niobium silicide (NbSi₂) (space group #180), Co at the Si position; r2SCAN (remark: not checked against measurements); Co impurity formation energy, referenced to bulk Co and bulk Si: 1.44 eV
CuAl₂ intermetallic (space group #140), randomly distributed substitutional Mo on Al sites, 4% of Al sites, equivalent to 2.9 per 100 total lattice sites; PBEsol; shortest Mo–Mo distance: 3.37 Å; shortest Mo–Cu distance: 2.65 Å; shortest Mo–Al distance: 2.52 Å; shortest Cu–Cu distance: 2.34 Å; shortest Cu–Al distance: 2.42 Å; shortest Al–Al distance: 2.59 Å
HfCp2(NH)Cl adsorbed on Hf/N-terminated HfN(100); rev-vdW-DF2 (remark: this method missed its lab check); E_form (ref. Hf(s), CH₄(g), HCl(g), NH₃(g), H₂(g)): 5.23 eV
α-quartz SiO2 (space group P3221), As on Si's site next to S on O's site, charge 0, spin 1/2, about C1 symmetry, nucleus: S with 1 Si at 2.07 Å and 1 As at 2.34 Å, part of the defect and with the most spin; DD-PBE0 on HSE06 geometries; e²Qq/h of ³³S: 28.4 MHz; spin-up minus spin-down electron count in the atom's Voronoi cell: 0.450 electrons
phosphorus in place of silicon close to where SiO₂ meets the polar surfaces of the 4H polytype of SiC, 2.3 Å into the amorphous SiO2 from interface 2, the C face, (000-1), of 4H-SiC against SiO2, at a site bonded to 1 C + 3 O; r2SCAN (remark: one site in one model; one charge is only metastable; its depth differs with its charge; the same calculation in HSE06 missed its lab check); +1/0 trap level above the valence band edge of 4H-SiC: 3.53 eV; +1/-1 trap level above the valence band edge of 4H-SiC: 2.69 eV
bare (111) slab of bixbyite-phase In₂O₃, Si atom (bonded to N and 3 C) of intact adsorbed SiMe3(NMe2), coverage = 0.56/nm2; r²SCAN+rVV10; d(Si–N): 1.83 Å; shortest Si–C bond length: 1.86 Å; d_max(Si–C): 1.88 Å; height h above the top non-H atom of the adsorbate-free slab: 2.3 Å
HfSiO4 (space group I41/amd), Al on Si's site next to a vacancy of O, charge 0, spin 1/2, about Cs symmetry, nucleus: Hf with 7 O at 2.06 to 2.21 Å, 3.05 Å from the atom with the most spin; DD-PBE0 on HSE06 geometries; spin-up minus spin-down electron count in the atom's Voronoi cell: 0.088 electrons
monoclinic ZrO₂ (space group #14), Ir at the Zr position, charge +2, spin 3/2, about C1 symmetry, nucleus: O with 1 Ir at 1.93 Å and 2 Zr at 2.14 Å, 1.93 Å from the atom with the most spin; HSE06; isotropic hyperfine interaction with the oxygen-17 nucleus: -4.38 MHz; ¹⁷O anisotropic HFCC A_aniso (A∥ = A_iso + 2A_aniso): -5.49 MHz; electric quadrupole interaction constant eQV_zz/h of O-17: -5.42 MHz; η: 0.19; spin-up minus spin-down electron count in the atom's Voronoi cell: 0.121 electrons; atomic s spin population ρ_s (PAW sphere): 0.002 electrons
Hf-site Mg near the a-HfO₂/a-InGaZn₄O₇ interface, 0.7 Å deep in the a-HfO₂ layer measured from interface 1, bonded to 5 O; HSE06 (remark: one site in one model; a metastable level; involves a charge at which the stack's own anions bond to each other; this method missed its lab check); (+1/0) charge transition level above the VBM of amorphous InGaZn₄O₇: 1.23 eV; trap depth below the conduction band of amorphous InGaZn₄O₇, +1/0 transition: 1.25 eV; (+1/0) charge transition level above the VBM of amorphous HfO₂: 0.95 eV; trap depth below the conduction band of amorphous HfO₂, +1/0 transition: 4.60 eV; (0/-1) charge transition level above the VBM of amorphous InGaZn₄O₇: 1.88 eV; trap depth below the conduction band of amorphous InGaZn₄O₇, 0/-1 transition: 0.59 eV
SiH₂I₂(a) → SiHI₂(a) + H(a) on Si-terminated C54-TiSi₂(111) with 8.8 atoms/nm² of predeposited Si, A = 1.36 nm²; r²SCAN+rVV10//rev-vdW-DF2 (remark: not checked against measurements); ΔE_r (each adsorbed species calculated separately): -0.79 eV
wurtzite GaN, complex formed by Mg at the Ga position and interstitial Li, charge 0, atom: N with 1 Li at 1.94 Å, 3 Ga at 1.94 to 1.95 Å and 1 Mg at 2.11 Å, 1.9 Å from the defect; PBEsol ΔSCF on r²SCAN geometries (remark: such values missed their lab check); N 1s XPS chemical shift relative to the defect-free host: -0.34 eV
Cl-covered Si(001)-2×1, band of the antisymmetric deformation of GeH3 bonded to Ge (2 modes per cell) at the reacting site after the step GeH4(g) + Cl* → GeH3* + HCl(g) (at a surface Ge atom next to Si), 2.4 nm² cell; rev-vdW-DF2 (remark: not checked against measurements; the product may have lower forms); per-cell infrared absorption intensity for light polarized normal to the surface: 0.4 km/mol
wurtzite-phase ZnO (101̄0), bare prior to replacing O with 2 Cl (4.5 per square nanometre), recoil ejection of ZnCl from the surface, Zn at z_top − 1.23 Å (z_top = highest atom), ZnCl kicked as one unit along the outward normal with its shared ligands, bonded to the surface via 1 Zn-O, 2 Zn-Cl and 1 Cl-Zn, A = 1.34 nm², T = 0 K; PBEsol on r²SCAN geometries (remark: not checked against measurements); neutral ZnCl removal energy at frozen geometry: 6.14 eV
gas-phase dissociative ionization e⁻ + CuCl(thf) → CuCl + THF⁺ + 2 e⁻, thf: tetrahydrofuran; CCSD(T)//ωB97X-D3(BJ) (remark: not checked against measurements); thermochemical threshold at 0 K: 11.09 eV
MoCl5 adsorbed on hydroxylated monoclinic HfO2(001), with 7.6 bridging OH per nm², coverage 0.95 per nm², reacted: split into MoCl4 (on Hf and O) and Cl (on Hf), 1 Mo-Cl bond opened; rev-vdW-DF2//r²SCAN+rVV10 (remark: not checked against measurements; other products may be lower); reaction energy for chemisorption from the gas, with reaction at the surface (negative = exothermic): -1.89 eV
otherwise H-covered Si(001)-2×1, with its top layer of Ge, reaction B(C2H5)2* → BH(C2H5)* + C2H4(g) (β-hydride elimination; the group's β H atom goes to the B atom that bore the alkyl) at the two atoms of one dimer (Ge-B(C2H5)2 and Ge-H), 2.36 nm² cell; r²SCAN+rVV10 (remark: not checked against measurements; no saddle was found); energy barrier: 1.73 eV
aluminum oxide (Al₂O₃) (space group #167), cleavage along the (101̄4) plane, corundum-type structure, a cut that shares one atomic plane's atoms between the two sides, with O outermost on both sides; PBEsol on rescaled r²SCAN geometries (remark: not checked against measurements); work of cleavage into two relaxed (1×1) surfaces: 4.49 J m⁻²
gaseous GaMe(OH2), name: aqua(methyl)gallium; G0W0@ωB97X-D3(BJ)//ωB97X-D3(BJ); vertical ionization energy from occupied level 1 (counted from the HOMO, degenerate levels as one): 7.3 eV
Ni(iPr-dad) adsorbed on Al-terminated NiAl(100), iPr-dad: 1,4-diisopropyl-1,4-diazabutadiene; rev-vdW-DF2; d_min(Ni–Al), adsorbate Ni to surface Al: 2.32 Å; minimum Ni-Ni bond length between adsorbate and surface: 2.76 Å; d_min(N–Al), adsorbate N to surface Al: 1.95 Å; d_min(C–Al), adsorbate C to surface Al: 2.23 Å; longest C-C bond length in the adsorbate: 1.53 Å; longest C–N bond in the adsorbed species: 1.50 Å
clean Co(0001), Br atom (bonded to 3 Co of the surface; one of 3 alike) of reacted SiBr4 (split into BrSi (on Co) and 3 × Br (on Co)), coverage = 1.19/nm2; RPBE ΔSCF on r²SCAN+rVV10 geometries (remark: not checked against measurements; other products may be lower); Br 3d5/2 BE shift (after adding the work function of the surface without adsorbates, reference: Br attached to Si in SiBr₄ vapor): -2.65 eV
Re atom occupying an Cu site in amorphous Cu₅₀Ta₅₀, arithmetic mean over sites; r2SCAN (remark: this method missed its lab check; a learned potential made the glass; only 2 sites gave a value; sites were chosen for an easy hop of the host's atom); vacancy-mechanism activation energy referenced to Cu self-diffusion, ΔE_m − E_b with E_b positive for attraction: 0.00 eV
Zn₂SnO₄ (P₄₁₂₂) with 1.56% of the O atoms replaced by H (7.7×10²⁰ cm⁻³), ordered neutral dopant array, site next to 3 zinc and 1 tin atoms, undoped r2SCAN cell, site symmetry 1, no spin-orbit coupling; TASK on r²SCAN geometries (remark: not checked against measurements); rms electron–defect scattering matrix element of the dopant multiplied by supercell volume Ω, for q = 0.63 Å⁻¹ at 1.11 eV from the conduction band edge: 130 eV Å³
zinc blende GaN co-doped with 8.33% Sr and 8.33% Si on the cation sites, fully relaxed Ga₄₀Sr₄Si₄N₄₈ supercell, one special quasi-random structure; r²SCAN+rVV10; average effective coordination number of N: 3.6; average bond length of N: 1.929 Å
4H-SiC, complex formed by Mg at the Si position and Ti at the Si position, polytype 4H, defect charge -2, local symmetry C1; RPBE at r²SCAN's lattice; average Mg–C bond length over 4 bonds to the defect Mg: 2.081 Å
NH(ads) → H(ads) + N(ads) on Rh(211) at 9.4 nm⁻² NH precoverage, A = 1.07 nm²; rev-vdW-DF2 (remark: this method missed its lab check on clean surfaces' barriers; the layer rearranges into a higher form than its reference, and a lower one may exist); reverse barrier height, E_b,rev, from products at infinite separation on the surface: 0.55 eV
amorphous multicomponent oxide with In, Ga and Zn cations in a mole ratio of 2:1:2, In atom (bonded to 5 O at 2.04 to 2.30 Å), defect-free, melt-quenched sample 5; r²SCAN with semicore states (remark: such values missed their lab check, which had only other elements; a learned potential made the glass; the sign means little, as η is near 1); C_Q(¹¹⁵In): -268 MHz
substitutional Ni on the Sc site at the Σ5 (310)[001] symmetric tilt grain boundary in L1₂-ordered Al₃Sc, solute concentration at the boundary of 1 atom/1.06 nm²; r2SCAN (remark: not checked against measurements; the solute relaxes over 1 Å off that site); min E_seg vs. substitutional solute in bulk Al₃Sc (E_seg < 0: segregation favored): -1.22 eV
B-Nb₂O₅, Fe at the Nb position; r2SCAN; unpaired-spin count for q = +3: 2; unpaired-spin count for q = 0: 3; unpaired-spin count for q = -2: 5; unpaired-spin count for q = -3: 4
amorphous Ga-Zn oxide (Ga:Zn = 1:1), O atom (bonded to 2 Ga and 1 Zn; 3.19 Å from the defect) at an O vacancy holding one H (charge -1; as H on metal; the missing O was bonded to 2 Ga and 1 Zn; nearest metals Ga at 1.9 Å, Zn at 2.1 Å, Ga at 2.6 Å, Zn at 3.0 Å and Zn at 3.1 Å); r2SCAN (remark: such values missed their lab check; a learned potential made the glass; metals trap two of the electrons); ¹⁷O quadrupole coupling constant (C_Q): 4.66 MHz; quadrupole asymmetry parameter η: 0.33
ordered Hf₀.₅Zr₀.₅O₂ (space group #7), vacant Hf site, M_tot = 0 μ_B at q = 0, M_tot = 1 μ_B at q = -1; HSE06 (remark: the same atoms are lower as another defect; a lower electronic state was found; the carrier changes its orbital on the way; one vibration describes it poorly; the host also self-traps holes; such barriers missed their lab check, and real ones can be far lower); classical hole-capture energy barrier from the crossing of the configuration-coordinate curves, initial charge -1: 0.38 eV; Marcus barrier for hole capture in charge state -1: 0.21 eV
cleavage of the In–P bond by aqueous OH⁻ in the InCl₂(H₂O)-PH₂ cluster model of InP, 1 M etchant, +3 explicit H2O, hydrolytic cleavage; ωB97M-V/C-PCM//B3LYP-D4 (remark: this method missed its lab check; in ωB97M-V/SMD it lies below a neighboring minimum, so is no barrier from that side; includes the metal's uptake of water; the metal may hold too few waters); Gibbs energy at 25 °C of the second transition state, where the indium–phosphorus bond breaks, referenced to infinitely separated reactants: -40.8 kJ/mol
amorphous In-Ga mixed oxide with a molar In-to-Ga ratio of 3:1, O atom (bonded to 2 In and 1 Ga; 3.89 Å from the defect) at interstitial H (charge -1; as a hydroxyl; nearest metals In at 2.4 Å, Ga at 2.6 Å, In at 2.6 Å, In at 2.7 Å and In at 2.8 Å); r2SCAN (remark: not checked against measurements; a learned potential made the glass; it may ionize in a larger cell; metals trap two of the electrons, and in HSE06 such forms are almost never as stable as charge +1; without the cell's charged background, about 0.2 eV higher per unit of positive charge; with the core hole its sign may differ); initial-state contribution to the O 1s binding energy shift from the average over O atoms in the defect-free film: -0.41 eV; initial-state contribution to the O 1s binding energy shift, referenced to the same atom with no defect present: -0.09 eV